rock-salt ZnO doped with 16.7 at.% Co (cation basis), fully relaxed, single Zn₄₀Co₈O₄₈ SQS | DFT-r2SCAN (remark: the same calculation in HSE06 missed its lab check) | computed electronic band gap (counting any defect levels): 0.72 eV
gaseous Fe(CO)(NO), name: carbonyl(nitrosyl)iron | G0W0@ωB97X-D3(BJ)//ωB97X-D3(BJ) (remark: not checked against measurements; spin-contaminated) | ionisation energy of occupied level 13, counted from the highest, degenerate levels grouped: 16.0 eV | ionisation energy of occupied level 14, counted from the highest, degenerate levels grouped: 16.2 eV | ionisation energy of occupied level 15, counted from the highest, degenerate levels grouped: 16.2 eV | ionisation energy of occupied level 16, counted from the highest, degenerate levels grouped: 16.7 eV | ionisation energy of occupied level 17, counted from the highest, degenerate levels grouped: 19.3 eV | ionisation energy of occupied level 18, counted from the highest, degenerate levels grouped: 20.2 eV